DFT results

compound & space group & method & energy separation ΔE to the next valence band [eV] \\
\hline
Na2BiGaBr6 & R3, rhombohedral & r2SCAN+rVV10 & 1.37 \\
Rb2MoO4 & Pnma & r2SCAN meta-GGA & 0.00 \\
Na2Al2Se3S & C2, monoclinic & r2SCAN+rVV10 & 0.29 \\
Tl2CeS3 & C2/m, monoclinic & r2SCAN+rVV10 & 0.53 \\
ScSbO4 & Cmmm, orthorhombic & r2SCAN meta-GGA & 0.62 \\
K2NaIrO6 & Fm-3m, cubic & r2SCAN meta-GGA & 0.00 \\
Ca5Ta4O15 & P-3m1, trigonal & r2SCAN meta-GGA & 0.11 \\
NaGaUO5 & C2/c & r2SCAN meta-GGA & 0.12 \\
Rb2PrTmS4 & P2/m, monoclinic & r2SCAN+rVV10 & 0.00 \\
C9H9ClCuN5 & P-1 & r2SCAN+rVV10 & 0.01 \\
Ra2ZrSnO6 & Fm-3m, cubic & r2SCAN meta-GGA & 0.00 \\
Sr5V2N6 & C2/c, monoclinic & r2SCAN meta-GGA & 0.00 \\
K2TaSbO6 & Fm-3m, cubic & r2SCAN meta-GGA & 0.00 \\
MgAu2O4 & I41/a & r2SCAN meta-GGA & 0.00 \\
SrCdB2O5 & C2/c, monoclinic & r2SCAN meta-GGA & 0.00 \\
ZnNiF6 & R-3, rhombohedral & r2SCAN+U & 0.00 \\
Ho3NbO7 & P-1, triclinic & r2SCAN meta-GGA & 0.00 \\
C15H14Br2O4 & P-1, triclinic & r2SCAN+rVV10 & 0.04 \\
Na3TlCl4 & Pmmm, orthorhombic & r2SCAN+rVV10 & 1.93 \\
Ag2SnGeBr6 & R3 & r2SCAN+rVV10 & 0.14 \\
C9H12OS5 & P-1, triclinic & r2SCAN+rVV10 & 0.04 \\
BaPtWO6 & P312 & r2SCAN meta-GGA & 0.35 \\
CaPbCr2O8 & P-3m1 & r2SCAN meta-GGA & 0.37 \\
Sc(H2PO4)3 & R3c, rhombohedral & r2SCAN meta-GGA & 0.00 \\
Na2DyYS4 & P2/m, monoclinic & r2SCAN meta-GGA & 0.00 \\
CaPTe3 & P21/c & r2SCAN+rVV10 & 0.00 \\
Cs2SeCl4 & I4/mmm, tetragonal & r2SCAN+rVV10 & 1.08 \\
Sr3CeS7 & Imm2 & r2SCAN+rVV10 & 0.21 \\
C11H17NO6 & P21 & r2SCAN+rVV10 & 0.00 \\
Ba2InAsO & P21/m, monoclinic & r2SCAN+rVV10 & 0.40 \\
Ta2O5 & Pmma, orthorhombic & r2SCAN meta-GGA & 0.18 \\
Ga3AsS3 & Cm, monoclinic & r2SCAN meta-GGA & 0.88 \\